Relaxed structures from a DFT study of the aqueous oxidation of the Ge-Si bond of GeH(GeH3)(SiH3)-SiH3 (a cluster model of SiGe) by H2O2; 3 further explicit waters

They can include metastable forms and fragments. Learned potentials proposed many of the starting structures.

An intermediate (2 Ge, 18 H, 5 O and 2 Si atoms, singlet), relaxed in B3LYP-D4 in a continuum of water:
27
pbc="F F F"
Si -1.745 -3.124 0.178
Ge -0.953 -0.871 0.05
Ge -2.892 0.557 -0.369
Si 0.055 -0.262 2.16
O 2.336 1.482 1.788
O 1.369 0.734 0.996
O 0.62 2.444 -0.849
O 1.946 1.243 -2.564
O 2.879 -0.361 -0.876
H -2.764 -3.262 1.253
H -0.638 -4.074 0.482
H -2.374 -3.561 -1.099
H -0.074 -0.766 -1.221
H -2.45 1.997 -0.724
H -3.765 0.046 -1.538
H -3.795 0.651 0.88
H -0.188 1.073 2.793
H 1.217 -1.034 2.689
H -1.031 -1.013 2.961
H 1.771 2.122 2.261
H 2.317 -0.042 -0.104
H 0.827 1.816 -0.084
H -0.341 2.39 -0.98
H 2.368 0.503 -1.939
H 1.313 1.803 -1.9
H 1.379 0.794 -3.215
H 2.615 -1.282 -1.029
